Computed values

LC-ωPBE-D3(BJ)/SMD//B3LYP-D4 gives the aqueous cleavage of the Si-O bond of Si(CH3)2-O in the ring Si(CH3)2O(SiH2O)2 (a cluster model of a low-k organosilicate) by acid hydrolysis with H3O⁺ (3 extra explicit H2O, [etchant] = 1 M, direct route, no adduct) (remark: this method missed its lab check; probably too high, as the hydronium must stay beside the bond) a Gibbs energy barrier at 25 °C (largest rise from the reactants or any minimum reached first) of 103.5 kJ/mol and a log10 of the Eyring rate per bond in s⁻¹ (25 °C, 1 mol/L of etchant) of -5.3.
DLPNO-CCSD(T)/CBS//B3LYP-D4 plus ωB97M-V/SMD solvation gives the aqueous oxidation of the In-P bond of In(OH)2(H2O)-PH2 (a cluster model of InP) by H2O2 (3 further explicit waters, etchant at 1 mol/L, multistep oxidation) (remark: this method missed its lab check; the metal has fewer neighbors than in many solids, so may react far more easily than its film; the metal may hold too few waters; ωB97M-V's barriers on metals are below measured ones) a Gibbs energy barrier at 25 °C (largest rise from the reactants or any minimum reached first) of 98.7 kJ/mol and a log10 of the Eyring rate per bond in s⁻¹ (25 °C, 1 mol/L of etchant) of -4.5.
LC-ωPBE-D3(BJ)/SMD//B3LYP-D4 gives the splitting of the Si–Si bond of the SiGe model cluster Si(GeH3)2(OH)-SiH3 in water with HF2⁻ as the etching species (with 3 extra explicit water molecules and 1 M etchant, via an associative route other than the lowest route identified) (remark: this method missed its lab check) a Gibbs energy barrier at 25 °C (largest rise from the reactants or any minimum reached first) of 100.5 kJ/mol.
ωB97M-V/C-PCM//B3LYP-D4 predicts that the aqueous oxidation of the Ge-Si bond of GeH(SiH3)(OH)-SiH3 (a cluster model of SiGe) by HO2⁻ (3 further explicit waters, etchant at 1 mol/L, an alternative to the lowest path found, multistep oxidation) (remark: this method missed its lab check; the vibrations don't confirm a saddle; ωB97M-V's barriers for Ge and SiGe are far above those from measured etch rates) has a Gibbs energy barrier at 25 °C (largest rise from the reactants or any minimum reached first) of 35.9 kJ/mol.
ωB97M-V/SMD//B3LYP-D4 predicts that the aqueous cleavage of the Si-Si bond of Si(SiH3)(CH3)(OH)-SiH3 (a cluster model of silicon with carbon) by OH⁻ (explicit solvation by 3 further H2O, 1 mol dm⁻³ etchant, direct mechanism involving no adduct, as an alternative to the lowest route found) (remark: this method missed its lab check) has a Gibbs energy barrier at 25 °C (largest rise from the reactants or any minimum reached first) of 66.0 kJ/mol.
r2SCAN-D4/SMD//B3LYP-D4 gives F⁻ attack on a ScF2(H2O)-OSc(OH)2(H2O) cluster representing Sc2O3 with Sc–O bond rupture in aqueous medium (1 M etchant, 3 more waters treated explicitly, bond from the metal to the incoming group forms first) (remark: this method missed its lab check; the metal has fewer neighbors than in many solids, so may react far more easily than its film; the metal may hold too few waters; ωB97M-V's barriers on metals are below measured ones; forms with a further bridge, which can be much lower, were left out) a Gibbs energy barrier at 25 °C (largest rise from the reactants or any minimum reached first) of 47.6 kJ/mol and a log10 of the Eyring rate per bond in s⁻¹ (25 °C, 1 mol/L of etchant) of 4.5.
PBE0-D3(BJ)/SMD//B3LYP-D4 predicts that the SiH(NH2)2–NHSiH3 + H3PO4 reaction in water (Si–N cleavage, cluster model of H-rich nitride or polysilazane) (with 3 extra explicit water molecules and 1 M etchant, via an associative route other than the lowest route identified) (remark: this method missed its lab check; ωB97M-V's Si-N barriers are far below those from measured etch rates) has a Gibbs energy barrier at 25 °C (largest rise from the reactants or any minimum reached first) of 32.1 kJ/mol.
ωB97M-V/C-PCM//B3LYP-D4 predicts that the aqueous cleavage of the Sn-O bond of Sn(OH)3-OSn(OH)3 (a cluster model of SnO2) by water (helped by NH3) (3 further explicit waters, etchant at 1 mol/L, hydrolysis) (remark: this method missed its lab check; the metal has fewer neighbors than in many solids, so may react far more easily than its film; the metal may hold too few waters; ωB97M-V's barriers on metals are below measured ones; forms with a further bridge, which can be much lower, were left out) has a Gibbs energy barrier at 25 °C (largest rise from the reactants or any minimum reached first) of 38.2 kJ/mol and a log10 of the Eyring rate per bond in s⁻¹ (25 °C, 1 mol/L of etchant) of 6.1.